Computed values

calcium terbium germanide Ca₅Tb₄Ge₁₀ [No. 38] by r2SCAN meta-GGA (remark: 4f moments left out) -> net magnetic moment μ 0.03 Bohr magnetons per atom
B₂SeS [No. 11] by HSE06 hybrid DFT -> calculated lowest direct bandgap 3.48 eV, calculated SOC-corrected band gap 3.41 eV, density 3.17 g cm⁻³, ΔE vs. competing phases 29 meV per atom
NaMg₁₅Zn₁₆HTe₃₁ [No. 8] by HSEsol -> net magnetic moment μ 0.00 Bohr magnetons per atom
MoReON₃H₂ [No. 6] by HSE06 hybrid DFT -> calculated band gap 1.02 eV